With r2SCAN+rVV10, we obtain for an α-In2Se3-type monolayer of AlInSe3 (Se-Al-Se-In-Se from the bottom) (relaxed from a polar start, fourfold metal below and sixfold above) (remark: not checked against measurements; another form is lower than the polar one) a closest Al–Se contact around 4-coordinate Al of 2.30 Å, a max. Al-Se distance (Al CN = 4) of 2.49 Å, a closest In–Se contact around 6-coordinate In of 2.64 Å and a max. In-Se distance (In CN = 6) of 2.85 Å.